Simulation summary

Compound, Symmetry, Method, Remark, Net magnetic moment [μB/atom]
Ba5In2Sn, I4/mcm, r2SCAN+rVV10, -, 0.2
ZrScLuO5, Cc, r2SCAN, -, 0.0
In2AuAgTe4, Pbam, r2SCAN+rVV10, -, 0.0
CuLaO3, R-3c, r2SCAN+rVV10, -, 0.0
CuZnBS3, C222, r2SCAN, -, 0.0
VNbBr2Cl2, P-1, r2SCAN+U+rVV10, -, 0.0
Be2Ni3Zr, P6/mmm, r2SCAN, -, 0.0
BaGeO2Te, Pma2, r2SCAN+rVV10, -, 0.0
vanadous chloride, Pmmn, r2SCAN+rVV10, -, 0.0
Cs2Ba2BiI3, R-3m, r2SCAN, -, 0.0
PtCo2S3, P6_3/mcm, r2SCAN+rVV10, -, 0.0
AlLi3S3, C2, r2SCAN, -, 0.0
Co2La3Sb3O14, R-3m, r2SCAN+U, the magnetic order is undecided, 0.0
Sr3K2Si8, R-3m, r2SCAN, -, 0.0
BiO2H2F, P2_1/m, HSE06, -, 0.0
Co3Cs5O8, I-4, r2SCAN+U, the magnetic order is undecided, 0.4
lead diiodide, P4_2/mnm, r2SCAN+rVV10, -, 0.0
Ba2ZrS6, P42/nmc, r2SCAN+rVV10, -, 0.0
Cd(OH)2·H2O, Pmn2_1, r2SCAN+D3, -, 0.0
Ir2Ca5N6, I4/mmm, r2SCAN, -, 0.0
CsLi2GdI6, R-3, PBE, -, 0.7
Co2WScB2, Pmn2_1, r2SCAN, -, 0.0
AlNi2, P6_422, r2SCAN, -, 0.0
Pd2TbSi2, I4/mmm, PBE, 4f moments left out, 0.0
Os2Ta7B4, Immm, PBE, -, 0.0
TlCl, Fm-3m, PBE, -, 0.0
Ni3CuAl2, P-3m1, r2SCAN, -, 0.0
Cs2NbSbO6, C2/m, r2SCAN, -, 0.0
Ti2K2F9, P1, r2SCAN+U, -, 0.1
Tm3O3ICl2, R-3, PBE, 4f moments left out, 0.0
La3Al, Fm-3m, PBE, -, 0.0
CuNaSe, P4/nmm, r2SCANh, -, 0.0